Computed values

Formula; Symmetry; Functional; Calculated density [g/cc]; Energy above the convex hull of competing phases [meV/atom]; Cohesive energy E_c [eV per atom]; Density of states at the Fermi level [per eV per atom]
In5Ta8N10; P4/n; r2SCAN; 10.54; 217; 6.19; 0.31